Computed values

Task: estimate the r2SCAN+U result for AgCo(SeO3)2 in P21/c.
Answer: maximum magnetic moment on an individual atom 2.56 Bohr magnetons, volume magnetization μ_0M 0.19 T and ferromagnetic stabilization energy relative to the lowest competing magnetic order -42 meV per magnetic atom

Task: estimate the r²SCAN result for B4Co11Ho3 in #191 (remark: 4f moments left out).
Answer: energy of antiparallel relative to parallel spins with identical cell and atomic positions 3.1 meV per magnetic atom, Δ(E_AFM − E_FM) per +1% volumetric strain 0.13 meV per magnetic atom, local moment size ratio m_FM/m_AFM 1.02 and (V_↑↑ − V_↑↓)/V_↑↓ 0.04 %

Task: estimate the r2SCAN+DMFT at 600 K with a fixed double counting, paramagnetic result for Li4Fe3CoAs4 in P-42m (double counting: fixed, bands: r2scan, kelvin: 600).
Answer: PM-state E_gap (DMFT) 0.0 eV

Task: estimate the r2SCAN+rVV10 result for NbVS3 in P-6m2.
Answer: ρ_calc 4.74 g/cm3, energy relative to competing phases 179 meV/atom, E_coh 5.38 eV per atom and Fermi-level density of states 0.28 per eV per atom

Task: estimate the r2SCAN+rVV10 result for GeIn2Se4 in #12.
Answer: net spin moment 0.00 μB per atom

Q: What does r2SCAN+rVV10 give for CoGaSe3 in Cmc21?
A: The ρ_calc is 5.74 g/cm3, the energy relative to competing phases is 44 meV/atom and the E_coh is 3.71 eV per atom.

Q: What does r2SCAN+U give for Ni3O5V in #2?
A: The volume per atom is 10.0 Å³ per atom.

Task: estimate the r²SCAN result for B2Be7C2Si in #227.
Answer: volume per atom 7.6 Å³ per atom

Q: What does HSE06 give for Ge3N4 in #159?
A: The computed minimum direct band gap is 3.85 eV.

Task: estimate the r²SCAN result for Re4OsC in Pmm2.
Answer: compression modulus 411 GPa

Task: estimate the r2SCAN+rVV10 result for Mo2O7Si in #5 (remark: the magnetic order is undecided).
Answer: maximum magnetic moment on an individual atom 0.43 Bohr magnetons, volume magnetization μ_0M 0.07 T, abs((N_↑ − N_↓)/(N_↑ + N_↓)) at E_F 55 % and ferromagnetic stabilization energy relative to the lowest competing magnetic order -1 meV per magnetic atom

Task: estimate the r²SCAN result for BaFeTe3 in P21/c.
Answer: volume per atom 32.8 Å³ per atom

Task: estimate the derived from diffusion Monte Carlo on cohesion (with LDA's fixed nodes) and from the RPA on formation and cohesion (on r2SCAN's orbitals) result for calcium ferrite-type Al2MgO4 in #62.
Answer: RPA underbinding in the cohesive energy 0.22 eV per atom

Q: What does r²SCAN give for RhSc2Si2 in #12?
A: The ρ_calc is 4.86 g/cm3, the energy relative to competing phases is 18 meV/atom, the E_coh is 5.60 eV per atom and the Fermi-level density of states is 0.50 per eV per atom.

Q: What does r2SCAN+rVV10 give for W2Te3 in P-1?
A: The net spin moment is 0.00 μB per atom.

Task: estimate the r2SCAN+rVV10 result for OSZn2 in #4.
Answer: volume per atom 15.4 Å³ per atom